formula  system  method  shortest bond length between an F atom of the adsorbate and an Zr atom of the surface [angstrom]  shortest bond length between an W atom of the adsorbate and an O atom of the surface [angstrom]  largest Δd(W-F) on adsorption [angstrom]
WF$_6$ on fluorinated m-ZrO$_2$(001) (7.5 bridging F/nm²)  non-dissociative adsorption, θ = 0.93 nm⁻²  r2SCAN+rVV10  2.24  1.88  0.262